{"compound": "Ti2In2N", "space_group": "C2/m", "method": "PBEsol+DMFT", "largest long-lived d-shell local moment in the paramagnetic state [μ_B]": 0.109, "largest instantaneous d-shell magnetic moment [μ_B]": 1.568, "mass enhancement m*/m": 1.174}
{"compound": "Co3Si", "space_group": "I4/mmm", "system": "(100) surface, 3.5 Å film", "method": "PBEsol+DMFT", "largest long-lived d-shell local moment in the paramagnetic state [μ_B]": 1.585, "largest instantaneous d-shell magnetic moment [μ_B]": 1.833}
{"compound": "InMnF3(1 0 0) surface", "space_group": "C2/m", "system": "film 10.8 angstroms in thickness", "method": "PBEsol+DMFT", "remark": "not the ground state", "largest long-lived d-shell local moment in the paramagnetic state [μ_B]": 4.916, "largest instantaneous d-shell magnetic moment [μ_B]": 4.925}
{"compound": "InCrO3(1 0 0) surface", "space_group": "Pnma", "system": "film 10.7 angstroms in thickness", "method": "PBEsol+DMFT", "remark": "not the ground state", "largest long-lived d-shell local moment in the paramagnetic state [μ_B]": 2.905, "largest instantaneous d-shell magnetic moment [μ_B]": 3.045}
{"compound": "ScNiP", "space_group": "Pnma", "method": "PBEsol+DMFT", "largest long-lived d-shell local moment in the paramagnetic state [μ_B]": 0.029, "largest instantaneous d-shell magnetic moment [μ_B]": 0.978, "mass enhancement m*/m": 1.106}
{"compound": "Mn4CuS8(0 0 1) surface", "space_group": "F-43m", "system": "film 13.8 angstroms in thickness", "method": "PBEsol+DMFT", "remark": "not the ground state", "largest long-lived d-shell local moment in the paramagnetic state [μ_B]": 3.458, "largest instantaneous d-shell magnetic moment [μ_B]": 3.646}
{"compound": "kutnohorite CaMnC2O6", "system": "La incorporated on the Ca sublattice, 1-in-4 replacement", "method": "PBEsol+DMFT", "largest long-lived d-shell local moment in the paramagnetic state [μ_B]": 4.850, "largest instantaneous d-shell magnetic moment [μ_B]": 4.866}
{"compound": "iron monoarsenide (FeAs)", "system": "(001)-oriented film, approximately 9 Å thick", "method": "PBEsol+DMFT", "remark": "not the ground state", "largest long-lived d-shell local moment in the paramagnetic state [μ_B]": 1.599, "largest instantaneous d-shell magnetic moment [μ_B]": 2.187, "mass enhancement m*/m": 2.690}
{"compound": "ScFe4Ga4Al4", "space_group": "I4/mmm", "method": "PBEsol+DMFT", "largest long-lived d-shell local moment in the paramagnetic state [μ_B]": 0.924, "largest instantaneous d-shell magnetic moment [μ_B]": 1.884}
{"compound": "FeCoSi", "space_group": "Pnma", "system": "Ga incorporated on the Si sublattice, 25% Ga-doped", "method": "PBEsol+DMFT", "largest long-lived d-shell local moment in the paramagnetic state [μ_B]": 1.702, "largest instantaneous d-shell magnetic moment [μ_B]": 2.236}
{"compound": "NbCo2Ga", "space_group": "Fm-3m", "method": "PBEsol+DMFT", "largest long-lived d-shell local moment in the paramagnetic state [μ_B]": 0.550, "largest instantaneous d-shell magnetic moment [μ_B]": 1.695, "mass enhancement m*/m": 2.001}
{"compound": "W3VSe8", "space_group": "P-6m2", "system": "I incorporated on the Se sublattice (site 3 of 4), 1-in-24 replacement", "method": "PBEsol+DMFT", "largest long-lived d-shell local moment in the paramagnetic state [μ_B]": 0.622, "largest instantaneous d-shell magnetic moment [μ_B]": 1.914}
{"compound": "FeRh2In", "space_group": "Fm-3m", "method": "PBEsol+DMFT", "largest long-lived d-shell local moment in the paramagnetic state [μ_B]": 3.045, "largest instantaneous d-shell magnetic moment [μ_B]": 3.157}
{"compound": "cobalt mononitride (CoN)", "space_group": "F-43m", "method": "PBEsol+DMFT", "largest long-lived d-shell local moment in the paramagnetic state [μ_B]": 0.284, "largest instantaneous d-shell magnetic moment [μ_B]": 1.642, "mass enhancement m*/m": 1.455}
{"compound": "TiV2MoO10", "space_group": "P4", "system": "neutral vacancy on the O sublattice (next to 1 Mo and 1 V), periodic cell with 28 atoms", "method": "PBEsol+DMFT", "largest long-lived d-shell local moment in the paramagnetic state [μ_B]": 0.909, "largest instantaneous d-shell magnetic moment [μ_B]": 1.644}
{"compound": "Co2CuAl2", "space_group": "R-3m", "method": "PBEsol+DMFT", "largest long-lived d-shell local moment in the paramagnetic state [μ_B]": 0.499, "largest instantaneous d-shell magnetic moment [μ_B]": 1.485}